First-principles data

Crystal & Space group & Case & Functional & Remark & Result \\
\hline
quartz (silica) & P3₂21 & iron incorporated on the silicon sublattice, spin magnetic moments of 4 and 5 μB in charge states 0 and -1, respectively, metastable in charge state -1 & DFT-HSE06 & - & mass-weighted displacement ΔQ between the charge states (0/-1) 2.87 amu^½ Å; largest displacement of an atom between the charge states (0/-1) 0.29 Å \\
oxygen vacancy near the a-HfO₂/a-In₃GaZn₂O₈ interface & - & a-In₃GaZn₂O₈ side, 2.8 Å from interface 2, local coordination 3 In + 1 Zn & DFT-HSE06 & one site in one model; the glass itself may hold the carrier; a lower structure may be missing; this method missed its lab check; includes rebonding & mass-weighted displacement ΔQ between the charge states (+2/0) 13.7 amu^½ Å \\
hexagonal gallium nitride & - & phosphorus incorporated on the nitrogen sublattice, M_tot = 1 μ_B at q = +1, M_tot = 0 μ_B at q = 0 & DD-r2SCAN & - & mass-weighted displacement ΔQ between the charge states (+1/0) 1.25 amu^½ Å; largest displacement of an atom between the charge states (+1/0) 0.07 Å \\
monoclinic hafnium oxide & P2₁/c & iron incorporated on the hafnium sublattice, M_tot = 5 μ_B at q = -1, M_tot = 4 μ_B at q = -2 & HISS & - & mass-weighted displacement ΔQ between the charge states (-1/-2) 1.63 amu^½ Å; largest displacement of an atom between the charge states (-1/-2) 0.15 Å \\
α-Al2O3 & R-3c & Hf on Al's site, net spin 1 μB at charge 0 and 0 μB at charge -1 & HISS & - & mass-weighted displacement ΔQ between the charge states (0/-1) 5.36 amu^½ Å; largest displacement of an atom between the charge states (0/-1) 0.92 Å \\
an O vacancy near the interface of amorphous SiO2 on amorphous InGaZnO4 & - & 1.2 Å into the amorphous InGaZnO4 from interface 2, at a site bonded to 3 In & DFT-HSE06 & one site in one model; the glass itself may hold the carrier; includes a wider rearrangement of the stack; not converged with the cell's size; a lower structure may be missing; this method missed its lab check; includes rebonding & mass-weighted displacement ΔQ between the charge states (+2/0) 25.3 amu^½ Å \\
diamond-cubic Ge & Fd-3m & interstitial C, net spin 1 μB at charge +1 and 0 μB at charge 0 & DD-r2SCAN & the spin is unsure & mass-weighted displacement ΔQ between the charge states (+1/0) 2.38 amu^½ Å; largest displacement of an atom between the charge states (+1/0) 0.37 Å \\
4H-silicon carbide & - & silver incorporated on the silicon sublattice, Si(h) site, total magnetization 1 μ_B (q = -2) and 0 μ_B (q = -3), metastable structure at q = -3 & HISS & - & mass-weighted displacement ΔQ between the charge states (-2/-3) 0.64 amu^½ Å; largest displacement of an atom between the charge states (-2/-3) 0.05 Å \\
hafnon (hafnium silicate) & - & aluminum incorporated on the silicon sublattice, M_tot = 1 μ_B at q = 0, M_tot = 0 μ_B at q = -1 & DFT-r2SCAN & the same atoms are lower as another defect & mass-weighted displacement ΔQ between the charge states (0/-1) 1.05 amu^½ Å; largest displacement of an atom between the charge states (0/-1) 0.03 Å \\
diamond cubic silicon & - & silver on a lattice site, M_tot = 2 μ_B at q = +1, M_tot = 1 μ_B at q = 0 & HISS & the spin is unsure & mass-weighted displacement ΔQ between the charge states (+1/0) 1.75 amu^½ Å; largest displacement of an atom between the charge states (+1/0) 0.11 Å \\
monoclinic zirconia & P2₁/c & osmium incorporated on the zirconium sublattice, M_tot = 3 μ_B at q = +1, M_tot = 2 μ_B at q = 0 & DD-r2SCAN & - & mass-weighted displacement ΔQ between the charge states (+1/0) 1.41 amu^½ Å; largest displacement of an atom between the charge states (+1/0) 0.13 Å \\
β-silicon nitride & - & interstitial iron atom, spin magnetic moments of 2 and 3 μB in charge states 0 and -1, respectively, metastable in charge state 0 & DFT-r2SCAN & a lower electronic state was found & mass-weighted displacement ΔQ between the charge states (0/-1) 3.62 amu^½ Å; largest displacement of an atom between the charge states (0/-1) 0.44 Å \\
beta-gallium oxide & C2/m & vacancy–vacancy complex (V_O–V_O), 3-fold Ga-coordinated O site (mean distance 1.91 Å) and 4-fold Ga-coordinated O site (mean distance 2.01 Å), total magnetic moment 1 μB for q = +3 and 0 μB for q = +2, metastable configuration for q = +2 & DD-r2SCAN & one charge is never the lowest (negative U); the pair isn't bound at some charges & mass-weighted displacement ΔQ between the charge states (+3/+2) 5.11 amu^½ Å; largest displacement of an atom between the charge states (+3/+2) 0.52 Å \\
hydrogen interstitial near the heterointerface of an amorphous HfO₂ film on amorphous InGaZn₄O₇ & - & 5.8 Å from interface 2 in a-HfO₂, bonded to 1 O for q = +1 and to 2 Hf for q = -1 & DFT-HSE06 & one site in one model; one charge is only metastable; its depth differs with its charge; this method missed its lab check; includes rebonding & mass-weighted displacement ΔQ between the charge states (+1/-1) 13.1 amu^½ Å \\
IGZO (InGaZnO₄) & P2/m & technetium incorporated on the gallium sublattice, ordered-cation model, N↑ − N↓ equivalent to 3 μB at q = +1 and 4 μB at q = 0 & DD-r2SCAN & - & mass-weighted displacement ΔQ between the charge states (+1/0) 3.04 amu^½ Å; largest displacement of an atom between the charge states (+1/0) 0.29 Å \\
an O vacancy near the interface of amorphous HfO2 on amorphous Al2O3 & - & 4.2 Å into the amorphous Al2O3 from interface 2, at a site bonded to 3 Al & DFT-HSE06 & one site in one model; a nearby site is lower; a lower state of another sort isn't counted; a lower structure may be missing; this method missed its lab check; includes rebonding & mass-weighted displacement ΔQ between the charge states (+2/0) 15.9 amu^½ Å \\
zinc-blende SiGe & F-43m & interstitial Mn, an ordered alloy, net spin 4 μB at charge +1 and 3 μB at charge 0 & DFT-r2SCAN & the spin is unsure & mass-weighted displacement ΔQ between the charge states (+1/0) 1.68 amu^½ Å; largest displacement of an atom between the charge states (+1/0) 0.09 Å \\
zinc-blende indium phosphide & - & lithium incorporated on the indium sublattice, M_tot = 0 μ_B at q = 0, M_tot = 1 μ_B at q = -1 & HISS & - & mass-weighted displacement ΔQ between the charge states (0/-1) 11.32 amu^½ Å; largest displacement of an atom between the charge states (0/-1) 1.01 Å \\
wurtzite aluminum nitride & P6₃mc & vacancy–yttrium complex (V_Al–Y_Al), spin magnetic moments of 2 and 3 μB in charge states +1 and 0, respectively, metastable in charge state 0 & DFT-r2SCAN & the same atoms are lower as another defect; a lower electronic state was found & mass-weighted displacement ΔQ between the charge states (+1/0) 2.21 amu^½ Å; largest displacement of an atom between the charge states (+1/0) 0.24 Å \\